[r2SCAN-D4//ωB97X-D3(BJ)] gas-phase reaction e + ReO2F3 → ReOF3 + O⁺ + 2e (remark: not checked against measurements): thermodynamic energy threshold E_thr at 0 K = 19.85 eV
[hybrid DFT (HSE06)] substitutional Hf on the Mo site with an adjacent H adatom in freestanding single-layer 2H-MoS2: charge state with the lowest formation energy at midgap EF = -1 e, q_max (stable charge states) = 0.00 e, most negative stable charge state = -1 e
[ωB97M-V//ωB97X-D3(BJ)] gaseous Re(OMe), name: methoxorhenium: Re 5d contribution to the orbital occupied by the extra electron at the optimized anion geometry = 35 %, Re 6s contribution to the orbital occupied by the extra electron at the optimized anion geometry = 24 %, O 2p contribution to the orbital occupied by the extra electron at the optimized anion geometry = 14 %, proportion of the added electron's orbital lying outside the occupied shells of the free atoms at the optimized anion geometry = 22 %, rms radius of the anion orbital holding the extra electron after geometry relaxation = 2.0 Å
[DFT (r2SCAN)] amorphous In-Ga-Zn oxide (In:Ga:Zn = 2:1:1), O atom (bonded to 3 Ga at 1.87 to 1.93 Å), defect-free, quenched sample 3 (remark: such values missed their lab check; a learned potential made the glass): ¹⁷O quadrupole coupling C_Q (eQV_zz/h) = 4.23 MHz, electric-field-gradient (EFG) asymmetry η = 0.18
[optB88-vdW//rev-vdW-DF2] CH2NH2_ad → CH2NH_ad + H_ad on TiSi2(021) (C49 phase, Si termination, axes b > c > a) (remark: the same calculation in rev-vdW-DF2 missed its lab check; the surface itself rearranges): activation barrier relative to the adsorbed reactant = 1.20 eV
[RPBE] Ni5/Mo(110), prior to any reaction with the substrate (remark: the same calculation in r2SCAN+rVV10 missed its lab check): energy of the heaped or upright form less the flat-lying form = 1.02 eV
[PBE0-D3(BJ)] gas-phase reaction WCl5 + SiH4 → WHCl4 + SiH3Cl (remark: not checked against measurements; spin-orbit coupling is treated only roughly): reaction enthalpy at 298 K = 5.8 kJ/mol, reaction entropy at 298 K and 1 bar = 35 J/(mol K)
[r2SCAN+rVV10] monoclinic (P21/c) ZrO2 with Sm on 6.25% of the cation sites and compensating vacancies on 1.56% of the O sites, stress-free, one quasi-random Zr30Sm2O63 cell: average Born effective charge of Sm = 4.03 e, average Born effective charge of Zr = 5.27 e, average Born effective charge of O = -2.64 e
[ωB97M-V/SMD//B3LYP-D4] aqueous cleavage of the B-N bond of B(OH)2-NHB(NH2)2 (a cluster model of boron nitride) by HF2⁻, 3 extra explicit H2O, [etchant] = 1 M, associative pathway (remark: this method missed its lab check): Gibbs free energy of the product complex relative to the separated reactants at 25 °C = -14.4 kJ/mol
[r2SCAN+rVV10//rev-vdW-DF2] the reaction CH3CH(CH3)NCCHNC(C)CH3* → CH3CH(CH3)NCCHN* + CH3CC* on Al/Co-terminated CoAl(110) (remark: not checked against measurements; the energy of spin polarization is rev-vdW-DF2's; the slab's lower magnetic state isn't used): reaction energy for separately adsorbed reactants and products = -0.24 eV
[rev-vdW-DF2//r2SCAN+rVV10] H/Si(100)-(2×1) with H-Si-Si-H dimers, etch step (*Si)2(*SiH)Si(CH3) + HF(g) → (*Si)2SiF(CH3) + *SiH2 (HF breaking the Si-Si dimer bond), lateral cell size: 1.18 nm² (remark: not checked against measurements): adsorption energy E_ads before reaction (negative = exothermic) = -0.17 eV, reaction energy from separated reactants to product = -1.06 eV
[PBE0-D3(BJ)] gas-phase reaction Zr(CF3)(OMe)3 → Zr(OMe)3 + CF3: length of the Zr-C bond to the dissociating ligand before dissociation = 2.334 Å, Wiberg-Mayer bond order to the leaving group (total) = 0.67, compliance-based force constant of the bond that breaks = 155 N/m, q_Bader(LG), reactant (LG = leaving group) = -0.67 e, vertical electronic dissociation energy (unrelaxed fragments) = 348 kJ/mol
[r2SCAN on r2SCAN+rVV10 geometries] Ru(0001) slab with an ordered (2×2) overlayer of O adatoms in threefold hcp positions (¼ monolayer), surface Ru atom (bonded to 9 Ru, and to N of the adsorbate; 1.2 Å below the adsorbate-free surface's top heavy atom; one of 2 alike) beside intact adsorbed 1,3-dimethylimidazol-2-ylidene, adsorption density 0.99 nm⁻² (remark: a bond of the surface opens): atoms-in-molecules (AIM) charge on Ru in the ground state = 0.13 e, Bader charge of Ru with the core hole (hole charge included) = -0.17 e
[hybrid DFT (HSE06)] C dangling bond (three Si back bonds) near the interface of SiO2 with the polar faces of 4H-SiC, 0.8 Å into the 4H-SiC from interface 2, the C face, (000-1), of 4H-SiC against SiO2, total charge +1, reaction: C-H → bare C + H in a nearby bond (remark: one path at one site in one model; this method missed its lab check): energy of the transition state relative to the neutral passivated site alone and a hole at the valence edge of 4H-SiC = 3.18 eV, energy of the final state relative to the neutral passivated site alone and a hole at the valence edge of 4H-SiC = 2.36 eV
[DFT (r2SCAN)] W in Im-3m, under a constant hydrostatic pressure of 8 GPa, in tension along [111], other stresses relaxed, stress and strain counted from the hydrostatic state (remark: not checked against measurements): theoretical tensile strength, taken at the first true-stress peak = 47.3 GPa, critical engineering strain εc at peak tensile stress = 25 %
[CCSD(T)//PBE0-D3(BJ)] gas-phase reaction MoCl5(NEt2) → MoCl5 + NEt2 (remark: not checked against measurements): BDE_298 = 162.3 kJ/mol
[DFT-PBEsol] hexagonal TaN in P-6m2, No. 187, WC-type, uniaxial tension along [0001], other stress components relaxed: true stress at 15% elongation = 85.3 GPa
[DFT-PBEsol] CaZrO3 perovskite, (110)-oriented film under -2% biaxial strain, Pnma phase, pseudocubic axes with a ≤ b, single domain, constant strain, T = 0 K (remark: not checked against measurements): lowest principal static dielectric constant = 30.2, intermediate principal static relative permittivity = 31.1, largest principal static dielectric constant = 38.5
[ωB97M-V//PBE0-D3(BJ)] the gas-phase reaction Cd(OMe)2 → CdH(OMe) + HCHO (remark: not checked against measurements): ΔH‡ (298 K), one step = 144.3 kJ/mol, Gibbs free energy of activation at 298 K and 1 bar (one step) = 147 kJ/mol, Gibbs free energy of activation at 500 K and 1 bar (one step) = 148 kJ/mol, Gibbs free energy of activation at 700 K and 1 bar (one step) = 150 kJ/mol
[DFT (r2SCAN)] V_O + N near the interface of a-Al2O3 on a-InGaZnO4, a-InGaZnO4 side of interface 2, d = 2.5 Å (remark: one site in one model; a nearby site is lower; a lower state of another sort isn't counted; a lower structure may be missing; includes a wider rearrangement of the stack; an unsure charge correction; not checked against measurements): binding energy with respect to atomic N (positive = exothermic binding) at EF = EV of amorphous InGaZnO4 = 4.70 eV
[r2SCAN-D4//ωB97X-D3(BJ)] the gas-phase dissociative ionization e⁻ + ZnCl2(CO) → ZnCl2⁺ + CO + 2 e⁻ (remark: not checked against measurements): thermodynamic energy threshold E_thr at 0 K = 11.44 eV
[transition-state theory on HSE06-D3(BJ)//r2SCAN+rVV10] Si0.5Ge0.5(100)(2×1) with one F per dimer atom, etch step (*Ge)(*GeF)(*Si)SiF + HF(g) → (*Ge)(*Si)SiF2 + *GeHF (HF breaking the Si-Ge dimer bond), starting geometry around one Si atom: bonds of 1.59 Å (Si-F), 2.36 Å (Si-Si), 2.39 and 2.47 Å (Si-Ge), in a cell of 1.22 nm² (remark: r2SCAN+rVV10 missed its lab check on barriers; one random arrangement of the alloy): log10 of the reaction rate per free site (s⁻¹) from the gas at 1 Torr and 25 °C = -13.7, log10 of the reaction rate per free site (s⁻¹) from the gas at 1 Torr and 250 °C = -6.5, log10 of the reaction rate per free site (s⁻¹) from the gas at 1 Torr and 600 °C = -2.6, log10 k_ads→TS (s⁻¹) at 25 °C, adsorbed state as reactant = -9.3, log10 k_ads→TS (s⁻¹) at 250 °C, adsorbed state as reactant = 0.2, log10 k_ads→TS (s⁻¹) at 600 °C, adsorbed state as reactant = 5.2
[PBEsol on HSE06 geometries] low quartz (SiO2), C-for-Si substitution neighboring an Al-for-Si substitution, charge +1, spin 1, about C1 symmetry, nucleus: Si with 4 O at 1.60 to 1.66 Å, 1.66 Å from the atom with the most spin (remark: the isotropic part lacks core polarization): Fermi-contact hyperfine coupling a for silicon-29 = 19.9 MHz, anisotropic HF interaction constant b for ²⁹Si (defined by A∥ = a + 2b) = -0.38 MHz
[RPBE//r2SCAN+rVV10] 2×1-reconstructed Ge(100) with OH and H sharing each dimer and no alternation of the OH side along the row, reaction O-H* + SiH3(NiPr2) → O-SiH3* + HNiPr2 (first ligand exchange), 1.28 nm² simulation cell (remark: r2SCAN+rVV10 missed its lab check on barriers; a higher saddle may lie on the way): ΔE‡ (from the adsorbed state) = 0.56 eV, ΔETS with reactants at infinite separation as reference = 0.99 eV
[DFT (r2SCAN)] monoclinic HfO2 (P21/c) with uncompensated O vacancies on 1.56% of O sites, no applied stress or strain, modeled with a Hf32O63 cell (remark: not checked against measurements): mean strain-clamped static permittivity, electronic plus ionic = 17.7, tr(ε∞)/3 = 4.70, ε_min^S (static, smallest principal value) = 14.5, middle eigenvalue of the static dielectric tensor at fixed strain = 18.3, greatest principal value of the static relative permittivity tensor at zero strain change = 20.2
[DFT (r2SCAN)] amorphous InGaZnO_x (In/Ga/Zn molar ratio 1/3/2), O atom (bonded to 2 In, 1 Ga and 1 Zn at 1.87 to 2.40 Å), no defects, quench #3 (remark: such values missed their lab check; a learned potential made the glass): ¹⁷O quadrupole coupling C_Q (eQV_zz/h) = -2.26 MHz, electric-field-gradient (EFG) asymmetry η = 0.70
[RPBE//rev-vdW-DF2] reaction H2* + Br* → HBr* + H* on Al-terminated γ-TiAl(110) (remark: only an estimate, as no saddle converged): ΔE‡ from the separately adsorbed reactants = 1.45 eV
[r2SCAN ΔSCF] amorphous InGaZnO4 of low density (4.75 g/cm³), O atom (neighbours Zn at 1.87 Å (which has 4 O), In at 2.04 Å (5 O), In at 2.10 Å (4 O); 2.84 Å from the defect) at interstitial H (charge -1; as H on metal; nearest metals In at 1.7 Å, Ga at 2.8 Å, Ga at 3.5 Å and Zn at 3.7 Å) (remark: not checked against measurements; a learned potential made the glass; usually not the lowest form at this charge; without the cell's charged background, about 0.2 eV higher per unit of positive charge): O 1s chemical shift in binding energy, referenced to the average of all O sites in the defect-free film = -0.98 eV
[DFT (r2SCAN)] Gd,Sc-codoped polar orthorhombic (Pca2_1) ZrO2 with Gd on 6.25% and Sc on 6.25% of the cation sites and compensating vacancies on 3.12% of the O sites, fully relaxed at zero stress, one Zr28Gd2Sc2O62 special quasirandom structure, uniform switching path that exchanges the polar and spacer layers (remark: the same calculation in r2SCAN+rVV10 missed its lab check; a more distorted form of the stress-free polar phase is lower; real films switch at far lower fields): forward intrinsic coercive field (maximum-slope estimate from the switching path) = 4.8 MV/cm, theoretical intrinsic coercivity from the steepest slope of the polarization-reversal path, backward = 2.5 MV/cm
[ωB97X-D3(BJ)] gas-phase silylation MoH2Cp2 + SiH4 → MoH2(SiH3)Cp + CpH: length of the reacting Mo–C bond in the first reactant = 2.22 Å, Mayer's bond order for the reacting molybdenum-carbon bond in the first-listed reactant = 2.41, Hirshfeld partial charge on the Mo atom of the first reactant = 0.35 e, r(H-Si) for the reacting bond of reactant 2 = 1.48 Å, Mayer bond order in reactant 2 of the H–Si bond involved in the reaction = 0.96
[TASK on r2SCAN+rVV10 geometries] zero-bias MIM junction of FE Hf0.5Zr0.5O2(001) (Pca2_1) with Mo(110) on both sides, 8 cation planes thick, ordered alloy, bcc Mo strained to fit the film, abrupt single-domain model, polarization counted from cubic fluorite, with 1/2 O added and 1/2 H added for each outermost cation at its top interface, polarized toward the top interface (remark: not checked against measurements): change in conduction band offset at the top electrode relative to the stoichiometric interface = 0.08 eV
[optB88-vdW//rev-vdW-DF2] reaction Ru(cyclo[C(CHCH3)CHCHCHCH])* → Ru* + cyclo[C(CHCH3)CHCHCHCH]* on Al-terminated RuAl(100) precovered with 7.4 Al per nm², periodic surface cell of 1.07 square nanometres (remark: the same calculation in rev-vdW-DF2 missed its lab check on clean surfaces' barriers; a lower path, on which other bonds change too, may exist; only an estimate, as no saddle converged): activation barrier relative to the adsorbed reactant = 1.92 eV